First-principles data

crystal, case, method, remark, "minimax barrier for long-range diffusion starting at the lowest-energy site, charge state +1 [eV]"
"H at an interstitial site in low-density amorphous InGaZnO4, ρ = 5.53 g cm⁻³", realization no. 8 of the 168-atom cell, DFT-HSE06, "a learned potential made the glass; the activation energy is too high, to judge by measurements", 1.57